First-principles data

We ran PET-OMat-S (machine-learned potential) on a neutral aluminum vacancy in LuReNiAl intermetallic (F$\bar{4}$3m) (32-atom supercell, referenced to the pure elements) and found that its defect formation energy is 4.6 eV.
When a neutral tantalum vacancy in scandium tantalum indium carbide ScTaInC (P$\bar{6}$m2) (32-atom supercell, referenced to the pure elements) is calculated with MACE-MPA-0 (machine-learned potential), the defect formation energy is 3.6 eV.
We ran SevenNet-l3i5 (machine-learned potential) on the neutral selenium self-interstitial in Zr$_2$Sn$_2$S$_7$Se (Cm) (24-atom supercell, referenced to the pure elements) and found that its defect formation energy is 0.9 eV.
We ran DFT-PBEsol on a neutral aluminum vacancy (site 4 of 4) in indium aluminum nitride InAl$_2$N$_3$ (P3m1) (48-atom supercell, referenced to the pure elements) and found that its defect formation energy is 8.2 eV.
We ran DFT (r2SCAN) on a neutral titanium vacancy (site 1 of 2) in titanium niobium nitride Ti$_2$NbN$_3$ (P$\bar{1}$) (24-atom supercell, referenced to the pure elements) (remark: doubtful: it includes the strain energy of another functional's geometry) and found that its defect formation energy is 2.7 eV.
We ran SevenNet-l3i5 (machine-learned potential) on a neutral Mg vacancy in MgTe (P6422) (24-atom cell, Mg-rich) and found that its defect formation energy is 2.0 eV.
We ran DFT (r2SCAN) on the neutral nitrogen self-interstitial in yttrium scandium aluminum nitride YSc$_3$AlN$_5$ (Cm) (30-atom supercell, referenced to the pure elements) and found that its defect formation energy is 1.8 eV.
When a neutral arsenic vacancy (site 3 of 3) in In$_4$PAs$_3$ (R3m) (32-atom supercell, referenced to the pure elements) is calculated with MACE-MPA-0 (machine-learned potential), the defect formation energy is 1.8 eV.
When a neutral chlorine vacancy (4-fold site) in potassium tin chloride KSn$_2$Cl$_5$ (Fmmm) (32-atom supercell, referenced to the pure elements) is calculated with DFT-PBE (remark: doubtful: the cell's symmetry or starting geometry may have kept it from a lower structure), the defect formation energy is 3.2 eV.
We ran PET-OMat-S (machine-learned potential) on a neutral sulfur antisite on the selenium site in Zn$_4$S$_3$Se (P3m1) (32-atom supercell, referenced to the pure elements) and found that its defect formation energy is -0.3 eV.
When a neutral yttrium vacancy (site 1 of 2) in cubic yttrium oxide (40-site supercell, μ_O at the O-rich limit) is calculated with MACE-MPA-0 (machine-learned potential), the defect formation energy is 2.9 eV.
When a neutral sodium vacancy in ilmenite-type sodium niobate (40-atom supercell, referenced to the pure elements) is calculated with PET-OMat-S+D3(BJ) (machine-learned potential), the defect formation energy is 4.1 eV.
When a neutral tungsten vacancy (site 3 of 3) in tungsten molybdenum sulfide W$_3$MoS$_8$ (Pmm2) (24-atom supercell, referenced to the pure elements) is calculated with MACE-MPA-0+D3(BJ) (machine-learned potential), the defect formation energy is 5.2 eV.
When a neutral sulfur antisite on the tungsten site in a sheet of WSSe (36-atom supercell, referenced to the pure elements) is calculated with DFT-PBE (remark: doubtful: it includes the strain energy of another functional's geometry), the defect formation energy is 5.3 eV.
We ran DFT (LDA) on a neutral Se vacancy (site 1 of 2) in Cd3Hg3Se2Te4 (P1) (24-atom cell, from the pure elements) and found that its defect formation energy is 2.0 eV.
We ran DFT-PBE on a neutral tin antisite on the silicon site (next to 2 Si and 2 Sn) in Si$_2$GeSn (Pmm2) (32-atom supercell at +2% (001) epitaxial strain ({001} in tetragonal indexing), pure-element chemical potentials) (remark: doubtful: it includes the strain energy of another functional's geometry) and found that its defect formation energy is 0.4 eV.